Calculated properties

Crystal, Space group, Method, Result
olivine Co2SiO4, -, r2SCAN+U, rms vibrational amplitude of O in the a direction at 298 K 0.081 angstrom; root-mean-square displacement of oxygen atoms along b at 298 K 0.078 angstrom; root-mean-square displacement of oxygen along the c axis at 298 K 0.071 angstrom
NiCrO(PO4), C2/c, r2SCAN+U, rms vibrational amplitude of P in the a direction at 298 K 0.052 angstrom; root-mean-square displacement of phosphorus atoms along b at 298 K 0.052 angstrom; root-mean-square displacement of phosphorus along the c axis at 298 K 0.055 angstrom; rms vibrational amplitude of O in the a direction at 298 K 0.073 angstrom; root-mean-square displacement of oxygen atoms along b at 298 K 0.072 angstrom; root-mean-square displacement of oxygen along the c axis at 298 K 0.085 angstrom
YCuAl, P-62m, r²SCAN, root-mean-square displacement of yttrium along the c axis at 298 K 0.088 angstrom; rms displacement of Y perpendicular to c at 298 K 0.080 angstrom; root-mean-square displacement of copper along the c axis at 298 K 0.089 angstrom; rms displacement of Cu perpendicular to c at 298 K 0.094 angstrom; root-mean-square displacement of aluminum along the c axis at 298 K 0.086 angstrom; rms displacement of Al perpendicular to c at 298 K 0.086 angstrom
TlErTe2, R-3m, r2SCAN+rVV10, root-mean-square displacement of thallium along the c axis at 298 K 0.145 angstrom; rms displacement of Tl perpendicular to c at 298 K 0.153 angstrom; root-mean-square displacement of erbium along the c axis at 298 K 0.111 angstrom; rms displacement of Er perpendicular to c at 298 K 0.094 angstrom; root-mean-square displacement of tellurium along the c axis at 298 K 0.105 angstrom; rms displacement of Te perpendicular to c at 298 K 0.099 angstrom
Ba3Fe3NbSi2O14, P321, r2SCAN+U, root-mean-square displacement of barium along the c axis at 298 K 0.091 angstrom; rms displacement of Ba perpendicular to c at 298 K 0.090 angstrom; root-mean-square displacement of iron along the c axis at 298 K 0.077 angstrom; rms displacement of Fe perpendicular to c at 298 K 0.081 angstrom; root-mean-square displacement of niobium along the c axis at 298 K 0.071 angstrom; rms displacement of Nb perpendicular to c at 298 K 0.084 angstrom
Na4VO4(OH), Pnma, r²SCAN, rms vibrational amplitude of Na in the a direction at 298 K 0.135 angstrom; root-mean-square displacement of sodium atoms along b at 298 K 0.134 angstrom; root-mean-square displacement of sodium along the c axis at 298 K 0.133 angstrom; rms vibrational amplitude of V in the a direction at 298 K 0.098 angstrom; root-mean-square displacement of vanadium atoms along b at 298 K 0.081 angstrom; root-mean-square displacement of vanadium along the c axis at 298 K 0.085 angstrom
Cu2InAlS4, I-4, r²SCAN, root-mean-square displacement of sulfur along the c axis at 298 K 0.094 angstrom; rms displacement of S perpendicular to c at 298 K 0.093 angstrom
Sc2GaVO6, R3, r2SCAN+U, root-mean-square displacement of oxygen along the c axis at 298 K 0.079 angstrom; rms displacement of O perpendicular to c at 298 K 0.072 angstrom
RbErZnTe3, Cmcm, r2SCAN+rVV10, rms vibrational amplitude of Zn in the a direction at 298 K 0.126 angstrom; root-mean-square displacement of zinc atoms along b at 298 K 0.145 angstrom; root-mean-square displacement of zinc along the c axis at 298 K 0.118 angstrom; rms vibrational amplitude of Te in the a direction at 298 K 0.108 angstrom; root-mean-square displacement of tellurium atoms along b at 298 K 0.122 angstrom; root-mean-square displacement of tellurium along the c axis at 298 K 0.114 angstrom
MgGaAlO4, P4122, r²SCAN, root-mean-square displacement of oxygen along the c axis at 298 K 0.063 angstrom; rms displacement of O perpendicular to c at 298 K 0.063 angstrom
Zn2(PO4)(OH), P-1, r²SCAN, rms vibrational amplitude of P in the a direction at 298 K 0.075 angstrom; root-mean-square displacement of phosphorus atoms along b at 298 K 0.068 angstrom; root-mean-square displacement of phosphorus along the c axis at 298 K 0.073 angstrom; rms vibrational amplitude of O in the a direction at 298 K 0.096 angstrom; root-mean-square displacement of oxygen atoms along b at 298 K 0.088 angstrom; root-mean-square displacement of oxygen along the c axis at 298 K 0.095 angstrom
Ba3HfV2O9, C2, r2SCAN+U, rms vibrational amplitude of Ba in the a direction at 298 K 0.070 angstrom; root-mean-square displacement of barium atoms along b at 298 K 0.072 angstrom; root-mean-square displacement of barium along the c axis at 298 K 0.071 angstrom; rms vibrational amplitude of Hf in the a direction at 298 K 0.054 angstrom; root-mean-square displacement of hafnium atoms along b at 298 K 0.055 angstrom; root-mean-square displacement of hafnium along the c axis at 298 K 0.054 angstrom
LiLa(CO3)2, C2/c, r²SCAN, rms vibrational amplitude of C in the a direction at 298 K 0.081 angstrom; root-mean-square displacement of carbon atoms along b at 298 K 0.088 angstrom; root-mean-square displacement of carbon along the c axis at 298 K 0.087 angstrom; rms vibrational amplitude of O in the a direction at 298 K 0.107 angstrom; root-mean-square displacement of oxygen atoms along b at 298 K 0.108 angstrom; root-mean-square displacement of oxygen along the c axis at 298 K 0.116 angstrom
GdTa3O9, C2/m, r²SCAN, rms vibrational amplitude of O in the a direction at 298 K 0.073 angstrom; root-mean-square displacement of oxygen atoms along b at 298 K 0.082 angstrom; root-mean-square displacement of oxygen along the c axis at 298 K 0.073 angstrom
Ba2SrY2Cu2PtO10, C2/m, r²SCAN, rms vibrational amplitude of Y in the a direction at 298 K 0.067 angstrom; root-mean-square displacement of yttrium atoms along b at 298 K 0.065 angstrom; root-mean-square displacement of yttrium along the c axis at 298 K 0.066 angstrom; rms vibrational amplitude of Cu in the a direction at 298 K 0.069 angstrom; root-mean-square displacement of copper atoms along b at 298 K 0.069 angstrom; root-mean-square displacement of copper along the c axis at 298 K 0.073 angstrom
CuIn5Se8, P-42m, r2SCAN+rVV10, root-mean-square displacement of copper along the c axis at 298 K 0.150 angstrom; rms displacement of Cu perpendicular to c at 298 K 0.162 angstrom; root-mean-square displacement of indium along the c axis at 298 K 0.121 angstrom; rms displacement of In perpendicular to c at 298 K 0.118 angstrom; root-mean-square displacement of selenium along the c axis at 298 K 0.113 angstrom; rms displacement of Se perpendicular to c at 298 K 0.122 angstrom
La2AlVO6, P21/c, r2SCAN+U, rms vibrational amplitude of V in the a direction at 298 K 0.054 angstrom; root-mean-square displacement of vanadium atoms along b at 298 K 0.055 angstrom; root-mean-square displacement of vanadium along the c axis at 298 K 0.053 angstrom; rms vibrational amplitude of O in the a direction at 298 K 0.079 angstrom; root-mean-square displacement of oxygen atoms along b at 298 K 0.084 angstrom; root-mean-square displacement of oxygen along the c axis at 298 K 0.080 angstrom
BaSi6ON8, Imm2, r²SCAN, rms vibrational amplitude of Ba in the a direction at 298 K 0.108 angstrom; root-mean-square displacement of barium atoms along b at 298 K 0.106 angstrom; root-mean-square displacement of barium along the c axis at 298 K 0.099 angstrom; rms vibrational amplitude of Si in the a direction at 298 K 0.053 angstrom; root-mean-square displacement of silicon atoms along b at 298 K 0.054 angstrom; root-mean-square displacement of silicon along the c axis at 298 K 0.052 angstrom
SrZnO2, Pnma, r²SCAN, rms vibrational amplitude of O in the a direction at 298 K 0.096 angstrom; root-mean-square displacement of oxygen atoms along b at 298 K 0.082 angstrom; root-mean-square displacement of oxygen along the c axis at 298 K 0.083 angstrom
GaMoF6, R-3, r2SCAN+U, root-mean-square displacement of gallium along the c axis at 298 K 0.072 angstrom; rms displacement of Ga perpendicular to c at 298 K 0.076 angstrom; root-mean-square displacement of molybdenum along the c axis at 298 K 0.070 angstrom; rms displacement of Mo perpendicular to c at 298 K 0.073 angstrom; root-mean-square displacement of fluorine along the c axis at 298 K 0.109 angstrom; rms displacement of F perpendicular to c at 298 K 0.103 angstrom
Ca2CrN3, P-1, r²SCAN, rms vibrational amplitude of Ca in the a direction at 298 K 0.097 angstrom; root-mean-square displacement of calcium atoms along b at 298 K 0.079 angstrom; root-mean-square displacement of calcium along the c axis at 298 K 0.081 angstrom; rms vibrational amplitude of Cr in the a direction at 298 K 0.068 angstrom; root-mean-square displacement of chromium atoms along b at 298 K 0.061 angstrom; root-mean-square displacement of chromium along the c axis at 298 K 0.061 angstrom
Rb4CdCl6, R-3c, r2SCAN+rVV10, root-mean-square displacement of rubidium along the c axis at 298 K 0.151 angstrom; rms displacement of Rb perpendicular to c at 298 K 0.164 angstrom; root-mean-square displacement of cadmium along the c axis at 298 K 0.121 angstrom; rms displacement of Cd perpendicular to c at 298 K 0.129 angstrom; root-mean-square displacement of chlorine along the c axis at 298 K 0.144 angstrom; rms displacement of Cl perpendicular to c at 298 K 0.149 angstrom
CoInF6, P-1, r2SCAN+U, rms vibrational amplitude of F in the a direction at 298 K 0.130 angstrom; root-mean-square displacement of fluorine atoms along b at 298 K 0.128 angstrom; root-mean-square displacement of fluorine along the c axis at 298 K 0.126 angstrom
LiCdPO4, Pna2_1, r²SCAN, rms vibrational amplitude of Li in the a direction at 298 K 0.147 angstrom; root-mean-square displacement of lithium atoms along b at 298 K 0.157 angstrom; root-mean-square displacement of lithium along the c axis at 298 K 0.143 angstrom; rms vibrational amplitude of Cd in the a direction at 298 K 0.086 angstrom; root-mean-square displacement of cadmium atoms along b at 298 K 0.093 angstrom; root-mean-square displacement of cadmium along the c axis at 298 K 0.082 angstrom